a-SiO2 with 4.1 F atoms/nm², etch step (*O)2SiF2 + HF(g) + NH3(g) → (*O)SiF3 + *OH + NH3(g) (HF breaking the Si-O back bond, with NH3 as the proton's relay), at the Si that starts bonded to F at 1.56, F at 1.58, O at 1.60 and O at 1.61 Å, whose 1.61 Å bond breaks, 1.45 nm² cell by HSE06-D3(BJ)//r2SCAN+rVV10 with a ωB97M-V cluster correction (remark: r2SCAN+rVV10 missed its lab check on barriers; a barrierless path may exist; a higher saddle may lie on the way; a lower adsorbed state, with the proton already passed, may exist; one patch of a glass that a learned potential made; one site of one small amorphous model; the saddle covers only a later part of the step; the surface is metastable, as it has a lower form) → activation barrier (from the adsorbed state) 0.21 eV, overall barrier (largest rise from any state to a later one, desorption included) 0.79 eV